Sr3CdF8 (Pm-3m)
functional: GGA-PBE
remark: without LO-TO splitting
highest-frequency Γ mode without LO–TO splitting: 349 cm⁻¹

Al6P5As (P-4m2), at 4 GPa
functional: GGA-PBEsol
remark: without LO-TO splitting
highest-frequency Γ mode without LO–TO splitting: 493 cm⁻¹